First-principles data

With ωB97M-V/C-PCM//B3LYP-D4, we obtain for the aqueous cleavage of the Si-N bond of Si(NH2)2-NH in the ring Si(NH2)2NH(SiH2NH)2 (a cluster model of silicon nitride) by water (3 additional explicit water molecules, pure water, associative mechanism) (remark: this method missed its lab check; ωB97M-V's Si-N barriers are far below those from measured etch rates) an overall free-energy barrier ΔG‡ (25 °C, largest climb from the reactants or any earlier minimum) of 81.9 kJ mol⁻¹ and a log10 of the per-bond transition state theory rate in s⁻¹ at 25 °C in pure H2O of -1.6.
With ωB97M-V/C-PCM//B3LYP-D4, we obtain for water attack on Ge(SiH₃)F₂–H (molecular model of SiGe) with Ge–H bond scission in the aqueous phase (in pure water, 3 extra waters treated explicitly, direct reaction without adduct formation, not the most favorable pathway found) (remark: this method missed its lab check; ωB97M-V's barriers for Ge and SiGe are far above those from measured etch rates) an overall free-energy barrier ΔG‡ (25 °C, largest climb from the reactants or any earlier minimum) of 124.5 kJ mol⁻¹.
With r2SCAN-D4/SMD//B3LYP-D4, we obtain for attack by H₂O₂, with retention of its O–O bond, that ruptures the Ge–O bond of a Ge(OH)F₂-OGe(OH)₃ cluster representing GeO₂ in aqueous medium (associative pathway, 3 additional explicit waters, etchant concentration 1 mol/L) (remark: this method missed its lab check) an overall free-energy barrier ΔG‡ (25 °C, largest climb from the reactants or any earlier minimum) of 26.6 kJ mol⁻¹ and a log10(k_Eyring/s⁻¹) per bond at 25 °C with 1 mol/L etchant of 8.1.
Calculations on the aqueous cleavage of the Si-C bond of Si(CH3)2(OH)-CH3 (a cluster model of a low-k organosilicate) by OH⁻ (3 further explicit waters, etchant at 1 mol/L, direct path with no adduct) with ωB97M-V/SMD//B3LYP-D4 (remark: this method missed its lab check; B3LYP-D4 and ωB97M-V disagree, so the saddle may be misplaced) yield an overall free-energy barrier ΔG‡ (25 °C, largest climb from the reactants or any earlier minimum) of 145.1 kJ mol⁻¹, a log10(k_Eyring/s⁻¹) per bond at 25 °C with 1 mol/L etchant of -12.6 and a log_10 of the second-order transition-state theory rate constant per bond in M⁻¹ s⁻¹ (25 °C, dilute limit) of -12.6.
Calculations on the aqueous oxidation of the Si-Sb bond of SiH2(OH)-SbH2 (a cluster model of antimony-doped silicon) by H2O2 (3 further explicit waters, etchant at 1 mol/L, an alternative to the lowest path found, one-step oxidation) with DLPNO-CCSD(T)/CBS//B3LYP-D4 plus ωB97M-V/SMD solvation (remark: this method missed its lab check) yield an overall free-energy barrier ΔG‡ (25 °C, largest climb from the reactants or any earlier minimum) of 98.3 kJ mol⁻¹.
Calculations on the aqueous cleavage of the Si-O bond of Si(OH)F2-OH by H3PO4 (3 further explicit waters, etchant at 1 mol/L, associative path) with r2SCAN-D4/SMD//B3LYP-D4 (remark: this method missed its lab check) yield an overall free-energy barrier ΔG‡ (25 °C, largest climb from the reactants or any earlier minimum) of 29.0 kJ mol⁻¹ and a log10(k_Eyring/s⁻¹) per bond at 25 °C with 1 mol/L etchant of 7.7.
With ωB97M-V/SMD//B3LYP-D4, we obtain for Si–N bond rupture upon H₃PO₄ attack on the silicon nitride model compound Si(NH₂)₂F-NHSiH₃ in aqueous media (1 further explicit water, etchant at 1 mol/L, associative path) (remark: this method missed its lab check; probably overstates the barrier, as another protonated group would leave first; ωB97M-V's Si-N barriers are far below those from measured etch rates) an overall free-energy barrier ΔG‡ (25 °C, largest climb from the reactants or any earlier minimum) of 28.2 kJ mol⁻¹ and a log10(k_Eyring/s⁻¹) per bond at 25 °C with 1 mol/L etchant of 7.9.
Calculations on the aqueous cleavage of the Si-N bond of Si(NH2)3-NHSiH3 (a cluster model of silicon nitride) by H2O2 (keeping its O-O bond) (3 further explicit waters, etchant at 1 mol/L, associative path) with ωB97M-V/C-PCM//B3LYP-D4 (remark: this method missed its lab check; ωB97M-V's Si-N barriers are far below those from measured etch rates) yield an overall free-energy barrier ΔG‡ (25 °C, largest climb from the reactants or any earlier minimum) of 62.3 kJ mol⁻¹ and a log10(k_Eyring/s⁻¹) per bond at 25 °C with 1 mol/L etchant of 1.9.
With DLPNO-CCSD(T)/CBS//B3LYP-D4 plus ωB97M-V/SMD solvation, we obtain for the aqueous cleavage of the Si-H bond of Si(OH)2F-H by OH⁻ (3 further explicit waters, etchant at 1 mol/L, associative path) (remark: this method missed its lab check) an overall free-energy barrier ΔG‡ (25 °C, largest climb from the reactants or any earlier minimum) of 52.6 kJ mol⁻¹ and a log10(k_Eyring/s⁻¹) per bond at 25 °C with 1 mol/L etchant of 3.6.
Calculations on the scission of the Si-N bond of Si(NH₂)₃-NHSi(NH₂)₃ (a Si3N4 model cluster) by OH⁻ in aqueous solution (associative pathway, 3 additional explicit waters, etchant concentration 1 mol/L) with r2SCAN-D4/SMD//B3LYP-D4 (remark: this method missed its lab check; ωB97M-V's Si-N barriers are far below those from measured etch rates) yield an overall free-energy barrier ΔG‡ (25 °C, largest climb from the reactants or any earlier minimum) of 66.9 kJ mol⁻¹ and a log10(k_Eyring/s⁻¹) per bond at 25 °C with 1 mol/L etchant of 1.1.
With ωB97M-V/C-PCM//B3LYP-D4, we obtain for Si–Si bond breaking by F⁻ attack on SiH₂F-SiH₃ in water (cluster model for Si) (associative pathway, 3 additional explicit waters, etchant concentration 1 mol/L) (remark: this method missed its lab check; rough, as its top isn't a saddle) an overall free-energy barrier ΔG‡ (25 °C, largest climb from the reactants or any earlier minimum) of 64.7 kJ mol⁻¹ and a log10(k_Eyring/s⁻¹) per bond at 25 °C with 1 mol/L etchant of 1.5.
With PBE0-D3(BJ)/SMD//B3LYP-D4, we obtain for the aqueous cleavage of the Si-O bond of Si(OH)2F-OSiH3 (a cluster model of SiO2) by acid hydrolysis with H3O⁺ (no further explicit waters, etchant at 1 mol/L, associative path) (remark: this method missed its lab check; with so few waters the separated reactants lie too high, so the etchant seems too reactive) an overall free-energy barrier ΔG‡ (25 °C, largest climb from the reactants or any earlier minimum) of 84.7 kJ mol⁻¹ and a log10(k_Eyring/s⁻¹) per bond at 25 °C with 1 mol/L etchant of -2.0.